We ran DFT-HSE06 on a substitutional Re dopant in diamond cubic Si (space group Fd3̄m) (charge +1, spin 1, about Td symmetry, nucleus: Re with 4 Si at 2.41 Å, part of the defect and with the most spin) (remark: a mean over unlike nuclei or directions) and found that its ∫(ρ↑ − ρ↓) dV over the atom's Voronoi cell is 1.716 electrons, its s-orbital spin population in the atom's PAW sphere is 0.027 electrons, its atomic p spin population ρ_p (PAW sphere) is 0.003 electrons and its N_d↑ − N_d↓ in the atom's PAW sphere is 1.511 electrons.
When a vacancy of In next to a vacancy of P in zinc-blende InP (space group F-43m) (charge +1, spin 1/2, about Cs symmetry, nucleus: P with 4 In at 2.55 to 2.57 Å, 4.07 Å from the atom with the most spin) is calculated with r²SCAN on HSE06 geometries, the ∫(ρ↑ − ρ↓) dV over the atom's Voronoi cell is 0.043 electrons.
When Ir incorporated on the Si sublattice in alpha-quartz SiO₂ (space group P3₂21) (charge -3, spin 1, about C1 symmetry, nucleus: Si with 3 O at 1.66 to 1.68 Å and 1 Ir at 2.23 Å, 2.23 Å from the atom with the most spin) is calculated with DD-PBE0 on HSE06 geometries (remark: the ground state is unsure), the ∫(ρ↑ − ρ↓) dV over the atom's Voronoi cell is -0.014 electrons.
We ran r²SCAN on HSE06 geometries on W incorporated on the Hf sublattice in monoclinic HfO₂ (charge +1, spin 1/2, about C1 symmetry, nucleus: Hf with 7 O at 2.03 to 2.24 Å, 3.3 Å from the atom with the most spin) and found that its ∫(ρ↑ − ρ↓) dV over the atom's Voronoi cell is 0.001 electrons.